Computed values

Experimentally, unstrained SrTiO3 (cubic, Pm-3m) has a refractive index of 2.38 (at 656.3 nm). According to LAK, cubic SrTiO3 (Pm-3m) (+4.5% shear strain between [001] and [110]) has an E$_{onset}$ (α = 10 μm⁻¹) of 3.193 eV, an optical reflectivity at a wavelength of 589 nm of 17.99 %, a refractive index at a wavelength of 589 nm of 2.473, an extinction coefficient k at 589 nm of 0.000, a refractive index at a wavelength of 193 nm of 1.642 and an extinction coefficient k at 193 nm of 0.751.
According to PET-OMat-S (machine-learned potential), SnPb$_{2}$STe$_{2}$ (P$\bar{3}$m1) has a bulk modulus K of 42 GPa.